r²SCAN run on hexagonal La₂O₃, Hᵢ defect, M_tot = 0 μ_B at q = +1, M_tot = 1 μ_B at q = 0 (remark: one charge is never the lowest (negative U); such energies were too low in their lab check) finished: E_opt (vertical), electron photoionization to the conduction band from charge 0 = 1.09 eV
r²SCAN run on beta-Si3N4 in P63/m, Nb on Si's site, net spin 0 μB at charge -3 and 1 μB at charge -4, in a metastable form at charge -3 (remark: one charge is never the lowest (negative U); an unsure charge correction; such energies were too low in their lab check) finished: E_opt (vertical), electron photoionization to the conduction band from charge -4 = 1.36 eV, Eem^vert (h⁺ capture, initial q = -4) = 3.63 eV
r²SCAN run on monoclinic ZrO2 in P21/c, Rh on Zr's site, net spin 1 μB at charge -4 and 0 μB at charge -5, in a metastable form at charge -4 (remark: one charge is never the lowest (negative U); it has rearranged away from the named sites; a lower electronic state was found; such energies were too low in their lab check) finished: E_opt (vertical), electron photoionization to the conduction band from charge -5 = 1.50 eV
HSE run on 4H-SiC in No. 186, Feᵢ defect, M_tot = 1 μ_B at q = -1, M_tot = 0 μ_B at q = -2 (remark: such energies were too low in their lab check) finished: E_opt (vertical), electron photoionization to the conduction band from charge -2 = 0.54 eV, Eem^vert (h⁺ capture, initial q = -2) = 2.61 eV
HSE run on HfZrO4 in Pc, Co on Hf's site, net spin 3 μB at charge -2 and 2 μB at charge -3 (remark: such energies were too low in their lab check) finished: E_opt (vertical), electron photoionization to the conduction band from charge -3 = 1.52 eV
HSE run on ZnGaInO₄ in No. 10, W_In defect, with an ordered cation distribution, In sublattice site surrounded by 6 O at 2.19 Å on average, net spin moment 1 μB when the charge is +2 and 2 μB when it is +1 (remark: such energies were too low in their lab check) finished: E_opt (vertical), electron photoionization to the conduction band from charge +1 = 1.34 eV, Eem^vert (h⁺ capture, initial q = +1) = 1.68 eV
DD-r²SCAN run on monoclinic HfO2 in P21/c, Mn on Hf's site, net spin 4 μB at charge +1 and 3 μB at charge 0 (remark: the spin is unsure; the host also self-traps holes; such values missed their lab check) finished: vertical absorption energy for exciting a valence band electron to the defect at charge +1 = 2.29 eV
HISS run on bixbyite In2O3 in Ia-3, interstitial O, net spin 1 μB at charge +1 and 0 μB at charge 0 (remark: the host also self-traps holes; such values missed their lab check) finished: vertical absorption energy for exciting a valence band electron to the defect at charge +1 = 3.13 eV
HSE run on diamond-cubic Ge, v_Ge defect, M_tot = 1 μ_B at q = -3, M_tot = 0 μ_B at q = -4 (remark: such energies were too low in their lab check) finished: E_opt (vertical), electron photoionization to the conduction band from charge -4 = 0.11 eV, Eem^vert (h⁺ capture, initial q = -4) = 0.68 eV
r²SCAN run on wurtzite GaN, Wᵢ defect, M_tot = 1 μ_B at q = +1, M_tot = 0 μ_B at q = 0 (remark: the same atoms are lower as another defect; such energies were too low in their lab check) finished: E_opt (vertical), electron photoionization to the conduction band from charge 0 = 0.64 eV, Eem^vert (h⁺ capture, initial q = 0) = 1.73 eV
HSE run on zinc-blende Si₀.₅Ge₀.₅, Mnᵢ defect, alloy with ordered site occupancy, spin-only moment 4 μ_B at charge state +1, 3 μ_B at charge state 0 (remark: the spin is unsure; such energies were too low in their lab check) finished: E_opt (vertical), electron photoionization to the conduction band from charge 0 = 0.19 eV, Eem^vert (h⁺ capture, initial q = 0) = 0.90 eV, vertical absorption energy for exciting a valence band electron to the defect at charge +1 = 1.07 eV
DD-r²SCAN run on wurtzite AlN, Hᵢ defect, total magnetic moment 0 μB for q = +1 and 1 μB for q = 0, metastable configuration at q = 0 (remark: one charge is never the lowest (negative U); such values missed their lab check) finished: E_opt (vertical), electron photoionization to the conduction band from charge 0 = 3.08 eV, Eem^vert (h⁺ capture, initial q = 0) = 3.56 eV
HSE run on sinoite (Si₂N₂O), v_Si defect, total magnetic moment 0 μB for q = -2 and 1 μB for q = -3, metastable configuration at q = -2 (remark: a lower electronic state was found; such energies were too low in their lab check) finished: E_opt (vertical), electron photoionization to the conduction band from charge -3 = 4.96 eV, Eem^vert (h⁺ capture, initial q = -3) = 1.64 eV
HISS run on corundum (Al₂O₃), Ga_Al defect, M_tot = 0 μ_B at q = 0, M_tot = 1 μ_B at q = -1 (remark: one charge is never the lowest (negative U); such values missed their lab check) finished: E_opt (vertical), electron photoionization to the conduction band from charge -1 = 3.01 eV, Eem^vert (h⁺ capture, initial q = -1) = 6.43 eV
HISS run on alpha-quartz SiO₂, Pt_Si defect, M_tot = 1 μ_B at q = -3, M_tot = 0 μ_B at q = -4 (remark: one charge is never the lowest (negative U); an unsure charge correction; such values missed their lab check) finished: E_opt (vertical), electron photoionization to the conduction band from charge -4 = 2.54 eV, Eem^vert (h⁺ capture, initial q = -4) = 6.44 eV
r²SCAN run on diamond cubic Si in Fd-3m, vacancy of Si next to interstitial H, net spin 1 μB at charge 0 and 2 μB at charge -1 (remark: the spin is unsure; such energies were too low in their lab check) finished: E_opt (vertical), electron photoionization to the conduction band from charge -1 = 0.39 eV, Eem^vert (h⁺ capture, initial q = -1) = 0.38 eV, vertical absorption energy for exciting a valence band electron to the defect at charge 0 = 0.74 eV
r²SCAN run on β-Ga₂O₃, N_O defect, at the O site with 4 Ga neighbors (average distance 2.01 Å), spin moment 1 μB in the 0 charge state and 0 μB in the -1 charge state, with the 0 charge state in a metastable structure (remark: the host also self-traps holes; such energies were too low in their lab check) finished: vertical absorption energy for exciting a valence band electron to the defect at charge 0 = 2.29 eV